Computed values

GAM predicts that mercury replacing zinc (HgZn) in Ni2AuZn (space group P4/mmm) (1 in 8) has a N(E) within ~0.4 eV of E_F of 1.042 states/eV per atom, a spin polarisation in the vicinity of the Fermi level of -32.06 %, a net magnetic moment of the simulation cell (spin only) of 3.19 μ_B and a max. atomic spin moment m_s of 0.240 μ_B.
DFT-HSE06 predicts that ScZrGa4 (space group F-43m) has a N(E) within ~0.4 eV of E_F of 0.331 states/eV per atom.
HSEsol gives Y2Pt4Ge3Si (space group P-4m2) a N(E) within ~0.4 eV of E_F of 0.385 states/eV per atom.
DFT-r2SCAN gives Po (space group R-3m) a N(E) within ~0.4 eV of E_F of 0.577 states/eV per atom.
DFT-r2SCAN predicts that LaPtNi2 (space group C2/m) has a N(E) within ~0.4 eV of E_F of 0.805 states/eV per atom.
r²SCAN+SOC predicts that Au substituting for Ag (14-fold site) in LaAg8Cu4 (space group C2/m) (1 in 16) has a N(E) within ~0.4 eV of E_F of 0.341 states/eV per atom.
rVV10 gives a neutral hafnium vacancy defect (Va_Hf) (next to 1 S and 5 Se) in Hf3VS2Se6 (space group Cm) (36-atom cell) a N(E) within ~0.4 eV of E_F of 0.517 states/eV per atom, a spin polarisation in the vicinity of the Fermi level of 27.02 %, a net magnetic moment of the simulation cell (spin only) of 2.256 μ_B and a max. atomic spin moment m_s of 1.098 μ_B.
DFT-r2SCAN predicts that Si substituting for C in hexagonal WC (space group P-6m2) (12.5% Si) has a N(E) within ~0.4 eV of E_F of 0.183 states/eV per atom.
DFT-r2SCAN predicts that zirconium replacing uranium (ZrU) in UWB4 (space group Cmmm) (1 in 4) has a N(E) within ~0.4 eV of E_F of 0.439 states/eV per atom, a spin polarisation in the vicinity of the Fermi level of 23.37 % and a max. atomic spin moment m_s of 1.724 μ_B.
r²SCAN+rVV10 gives Ta4ZnC2P (space group P-6m2) a N(E) within ~0.4 eV of E_F of 0.297 states/eV per atom.
DFT-r2SCAN gives a neutral carbon vacancy defect (VC) (next to 1 Nb and 5 Zr) in Zr3NbC4 (space group Cmmm) (32-atom cell) a N(E) within ~0.4 eV of E_F of 0.230 states/eV per atom.
r²SCAN+rVV10 gives YNiIn2 (space group Cmcm) a N(E) within ~0.4 eV of E_F of 0.436 states/eV per atom.
DFT-r2SCAN predicts that CaCu6Ge2 (space group P4/mmm) has a N(E) within ~0.4 eV of E_F of 0.293 states/eV per atom.
SCAN+rVV10 gives chlorine replacing tellurium (ClTe) in Y6FeTe2 (space group P-62m) (1 in 6) a N(E) within ~0.4 eV of E_F of 0.890 states/eV per atom, a spin polarisation in the vicinity of the Fermi level of 5.84 %, a net magnetic moment of the simulation cell (spin only) of 4.612 μ_B and a max. atomic spin moment m_s of 2.519 μ_B.
DFT-PBEsol gives thallium replacing gallium (TlGa) (4-fold site) in Sr2Rh4ZnGa3 (space group C222) (1 in 9) a N(E) within ~0.4 eV of E_F of 0.371 states/eV per atom.
DFT-PBEsol predicts that palladium replacing platinum (PdPt) (next to 4 Mo and 8 W) in W3Mo3Pt2 (space group P4mm) (1 in 8) has a N(E) within ~0.4 eV of E_F of 0.809 states/eV per atom.
DFT-PBEsol predicts that Ir2Ni (space group Pnma) has a N(E) within ~0.4 eV of E_F of 1.338 states/eV per atom.
BLYP gives La2RuPt3P4 (space group P-4m2) a N(E) within ~0.4 eV of E_F of 0.486 states/eV per atom.
DFT-r2SCAN gives V5Se4 (space group I4/m) a N(E) within ~0.4 eV of E_F of 0.714 states/eV per atom.
N12 gives Sc2ZrIr9 (space group P4/mmm) a N(E) within ~0.4 eV of E_F of 0.910 states/eV per atom.
r²SCAN+D3(BJ) gives a neutral titanium vacancy defect (VTi) (10-fold site) in Ti3Te2 (space group I4/mmm) (45-atom cell) a N(E) within ~0.4 eV of E_F of 0.735 states/eV per atom.
DFT-r2SCAN gives a neutral bismuth antisite on the indium site (BiIn) (4-fold site) in Au2In2SnBi (space group R3m) (24-atom cell) a N(E) within ~0.4 eV of E_F of 0.384 states/eV per atom.
DFT-r2SCAN gives ZnOsF6 (space group R-3) (remark: doubtful: the run may have ended in a false, metastable or unconverged electronic or spin state) a N(E) within ~0.4 eV of E_F of 0.368 states/eV per atom, a spin polarisation in the vicinity of the Fermi level of -100 % and a max. atomic spin moment m_s of 1.203 μ_B.
TM gives a neutral sulfur vacancy defect (VS) (site 1 of 4) in Ti2TaMoS8 (space group Imm2) (24-atom cell) a N(E) within ~0.4 eV of E_F of 0.452 states/eV per atom.
HISS gives Y3Zn2Si4 (space group C2/m) a N(E) within ~0.4 eV of E_F of 0.234 states/eV per atom.
DFT-r2SCAN gives iridium replacing cobalt (IrCo) in CoPd5 (space group R32) (1 in 4) a N(E) within ~0.4 eV of E_F of 1.105 states/eV per atom, a spin polarisation in the vicinity of the Fermi level of -34.85 %, a net magnetic moment of the simulation cell (spin only) of 14.67 μ_B and a max. atomic spin moment m_s of 2.359 μ_B.
optB88-vdW predicts that Cu substituting for Zn in MoZn6 (space group Fm-3m) (1 in 24) has a N(E) within ~0.4 eV of E_F of 0.689 states/eV per atom.
DFT-HSE06 gives lithium replacing platinum (LiPt) (next to 3 Pt and 3 Te) in Pt2Te3 (space group C2/m) (1 in 12) a N(E) within ~0.4 eV of E_F of 0.285 states/eV per atom.
DFT (LDA) gives CsKAg2F6 (space group I422) (remark: doubtful) a N(E) within ~0.4 eV of E_F of 0.255 states/eV per atom.
DFT (LDA) gives lutetium replacing cadmium (LuCd) in rock-salt CdO (25% Lu) a N(E) within ~0.4 eV of E_F of 0.117 states/eV per atom.
DFT (LDA) predicts that Sc2V2GeSi (space group P4mm) has a N(E) within ~0.4 eV of E_F of 0.878 states/eV per atom and a max. atomic spin moment m_s of 0.000 μ_B.
DFT (LDA) gives neutral hydrogen in an interstitial position (H_i) in Sr3Si5 (space group P31m) (24-atom cell) a N(E) within ~0.4 eV of E_F of 0.328 states/eV per atom.